Calculated properties

The reaction Sn (second layer) + Si (top layer) → Sn (top layer) + Si (second layer) (direct exchange between the top two layers; the two bonded atoms swap places directly, with no adatom or vacancy to help) on 2×1-reconstructed clean Si(001) surface at −1.5% biaxial in-plane strain (2.29 nm² cell) was studied in r²SCAN+rVV10 (remark: a bare dimer is flat rather than buckled in some state; a structure isn't fully relaxed; its electronic state is in doubt), where its change in activation barrier due to zero-point energy equals -0.04 eV.
The etch step (*Ge)3GeH + H2O(g) + NH3(g) → (*Ge)3Ge(OH) + H2(g) + NH3(g) (H2O replacing H, with NH3 as the proton's relay) on H-terminated Ge(111) (one H per surface Ge atom) (1.25 nm² cell) was studied in r²SCAN+rVV10, where its zero-point vibrational energy (ZPVE) correction to the barrier height from the adsorbed state equals -0.06 eV, its ZPE correction to ETS (referenced to the separated reactants) equals 0.07 eV, its ZPVE correction to ΔE_coads of the two molecules in the pre-reaction state equals 0.13 eV and its change in zero-point energy from isolated reactants to isolated products equals -0.14 eV.